Simulation summary

Crystal, Symmetry, Method, Volume [Å³ per atom]
InLaMg3Ni, Cmcm, DFT-r2SCAN, 23
As2K2PtS6, P-3, DFT-r2SCAN, 24
InNbTi2, Fm-3m, DFT-r2SCAN, 18
BaNiP2, Cmcm, DFT-r2SCAN, 22
KTe6Th2, Amm2, r2SCAN+rVV10, 36
CaRuSn, P4/nmm, r2SCAN+rVV10, 23
Mg2ZnBN3, P63/mmc, r2SCAN+rVV10, 12
AsBa3Br3, P2/m, DFT-r2SCAN, 42
H3Na3SSe2, Cm, r2SCAN+rVV10, 18
BeCCa, P4/nmm, DFT-r2SCAN, 14
La2LuSb2Y, P-4m2, DFT-r2SCAN, 31
LaCoC, P42/mmc, r2SCAN+rVV10, 17
La2Rh2Yb, Cmmm, DFT-PBE, 27
Cl2LiO2Os, I-4m2, DFT-r2SCAN, 18
CuAlSeS, I212121, DFT-r2SCAN, 20
CoCuZr2, Fm-3m, DFT-r2SCAN, 17
Cs2TiN2, Ibam, r2SCAN+rVV10, 24
GeMo2Nb, P42/mmc, DFT-r2SCAN, 16
ordered Rb0.5Na0.5ZnBi, P-3m1, DFT-r2SCAN, 31
Br2NbS2, C2/m, HSE06+D3, 23
F6Hg3Ta, P-31m, r2SCAN+rVV10, 16
Br3HgRb, Pnma, r2SCAN+rVV10, 33
Br3FNaSb, P-1, DFT-r2SCAN, 28
PdZr, Cmcm, DFT-PBEsol, 18